Crystal & Case & Method & Remark & Result \\
\hline
bare Al(111) substrate & ordered monolayer of the amine C18H39N (R-NH2 → RNH2*, R = octadecyl), 4.84 molecules per nm², 1 per cell & r2SCAN+rVV10 on rev-vdW-DF2 geometries & this kind of calculation missed its lab check; such changes were mostly too negative; a thicker slab binds a little more weakly & overlayer-induced change in work function ΔW -2.90 eV \\
bare rutile SnO2(110) & ordered monolayer of the carboxylic acid C12H24O3 (R-COOH → RCOO* + H*, R = 11-hydroxyundecyl, H* on a surface anion), 4.66 molecules per nm², 2 per cell & rev-vdW-DF2 & this kind of calculation missed its lab check; sensitive to the slab's thickness; such changes were mostly too negative; not every molecule is bonded to the surface; protons moved, so the layer isn't quite the equation's product & change in work function after coating, taken as the vacuum-level step with band bending neglected -1.90 eV \\
bare Pt(111) & ordered monolayer of the alcohol C4H10O (R-OH → RO* + ½ H2, R = butyl), 4.28 molecules per nm², 2 per cell & BEEF-vdW on rev-vdW-DF2 geometries & this kind of calculation missed its lab check; such changes were mostly too negative & overlayer-induced change in work function ΔW -0.87 eV \\
bare Ta(110) substrate & ordered monolayer of the phosphonic acid C11H23O3P (R-PO(OH)2 → RPO3H* + ½ H2, R = undec-10-enyl), 5.21 molecules per nm², 2 per cell & r2SCAN+rVV10 on rev-vdW-DF2 geometries & this kind of calculation missed its lab check; such changes were mostly too negative & overlayer-induced change in work function ΔW -2.54 eV \\
bare Rh(111) substrate & ordered monolayer of the alcohol C18H38O (R-OH → RO* + ½ H2, R = octadecyl), 4.02 molecules per nm², 1 per cell & r2SCAN+rVV10 on rev-vdW-DF2 geometries & this kind of calculation missed its lab check; such changes were mostly too negative & overlayer-induced change in work function ΔW -1.97 eV \\
bare β-Ga2O3(010) & ordered monolayer of the carboxylic acid C9H18O2 (R-COOH → RCOO* + H*, R = octyl, H* on a surface anion), 1.46 molecules per nm², 1 per cell & BEEF-vdW on rev-vdW-DF2 geometries & this kind of calculation missed its lab check; such changes were mostly too negative & change in work function after coating, taken as the vacuum-level step with band bending neglected -1.26 eV \\
clean TiO2 anatase (101) & ordered monolayer of the carboxylic acid C12H25NO2 (R-COOH → RCOO* + H*, R = 11-aminoundecyl, H* on a surface anion), 3.45 molecules per nm², 2 per cell & BEEF-vdW on rev-vdW-DF2 geometries & this kind of calculation missed its lab check; such changes were mostly too negative & change in work function after coating, taken as the vacuum-level step with band bending neglected -0.99 eV \\
uncoated hexagonal La2O3 (0001) & ordered monolayer of the amine C12H27N (R-NH2 → RNH2*, R = dodecyl), 2.99 molecules per nm², 2 per cell & BEEF-vdW on rev-vdW-DF2 geometries & this kind of calculation missed its lab check; such changes were mostly too negative & change in work function after coating, taken as the vacuum-level step with band bending neglected -1.14 eV \\
clean GaN(10-10) surface & ordered monolayer of the phosphonic acid C6H7O3P (R-PO(OH)2 → RPO3H* + H*, R = phenyl, H* on a surface anion), 3.04 molecules per nm², 1 per cell & optB88-vdW on rev-vdW-DF2 geometries & this kind of calculation missed its lab check; such changes were mostly too negative; protons moved, so the layer isn't quite the equation's product & change in work function after coating, taken as the vacuum-level step with band bending neglected 0.30 eV \\
bare W2N(001) crystallizing in the tetragonal β-Mo2N type & ordered monolayer of the carboxylic acid C5H10O2 (R-COOH → RCOO* + ½ H2, R = butyl), 5.46 molecules per nm², 1 per cell & optB88-vdW on rev-vdW-DF2 geometries & this kind of calculation missed its lab check; such changes were mostly too negative; noisy by about 0.05 eV & overlayer-induced change in work function ΔW -1.53 eV \\
4H-SiC (0001) bearing a single OH on each uppermost Si atom & ordered monolayer of the silanetriol C12H25F3O3Si (O-H* + R-Si(OH)3 → O-Si(OH)2R* + H2O, R = 12,12,12-trifluorododecyl), 4.88 molecules per nm², 2 per cell & BEEF-vdW on rev-vdW-DF2 geometries & this kind of calculation missed its lab check; on the hexagonally stacked one of this polytype's two terraces; such changes were mostly too negative; the silanes aren't cross-linked; the uncoated slab has two close forms, which differ in work function & change in work function after coating, taken as the vacuum-level step with band bending neglected 2.67 eV \\
bare Ni(111) & ordered monolayer of the thiol C6HF5S (R-SH → RS* + ½ H2, R = pentafluorophenyl), 2.75 molecules per nm², 1 per cell & optB88-vdW on rev-vdW-DF2 geometries & this kind of calculation missed its lab check; such changes were mostly too negative; noisy by about 0.05 eV; a lower structure may have been missed & overlayer-induced change in work function ΔW -0.27 eV \\
clean AlN(10-10) surface & ordered monolayer of the thiol C10H5F17S (R-SH → RS* + H*, R = 1H,1H,2H,2H-perfluorodecyl, H* on a surface anion), 2.59 molecules per nm², 2 per cell & r2SCAN+rVV10 on rev-vdW-DF2 geometries & this kind of calculation missed its lab check; such changes were mostly too negative; a packing with broken molecules is lower, so the layer may not last & change in work function after coating, taken as the vacuum-level step with band bending neglected 0.00 eV \\
bare rutile GeO2(110) & ordered monolayer of the thiol C10H5F17S (R-SH → RS* + H*, R = 1H,1H,2H,2H-perfluorodecyl, H* on a surface anion), 2.24 molecules per nm², 2 per cell & r2SCAN+rVV10 on rev-vdW-DF2 geometries & this kind of calculation missed its lab check; sensitive to the slab's thickness; such changes were mostly too negative & change in work function after coating, taken as the vacuum-level step with band bending neglected -0.80 eV \\
bare Co(0001) substrate & ordered monolayer of the carboxylic acid C11H5F17O2 (R-COOH → RCOO* + ½ H2, R = 1H,1H,2H,2H-perfluorodecyl), 2.72 molecules per nm², 1 per cell & r2SCAN+rVV10 on rev-vdW-DF2 geometries & this kind of calculation missed its lab check; such changes were mostly too negative & overlayer-induced change in work function ΔW 0.18 eV \\
bare Ir(111) substrate & ordered monolayer of the thiol C6H6S (R-SH → RS* + ½ H2, R = phenyl), 4.49 molecules per nm², 2 per cell & rev-vdW-DF2 & this kind of calculation missed its lab check; such changes were mostly too negative & overlayer-induced change in work function ΔW -2.07 eV \\